Calculations on tungsten thermal ALD on W(110), precursor WBr5, second reactant NH3, third reactant H2 (doses: 10 Pa for 2 s then 100 Pa for 10 s then 100 Pa for 10 s, with 5 s purges) with a mean-field microkinetic model on RPBE//rev-vdW-DF2 (worse than guessing on published processes) (remark: this model missed its lab check; depends on steps whose barriers are unknown; saturation is unsure, as dense layers rebuild the surface; no growth of W; that may be false, as this functional puts deposition too far uphill) yield a net growth per cycle (GPC) of W at 100 °C of 0.00 atoms/nm², a net growth per cycle (GPC) of W at 200 °C of 0.00 atoms/nm² and a net growth per cycle (GPC) of W at 300 °C of -0.021 atoms/nm².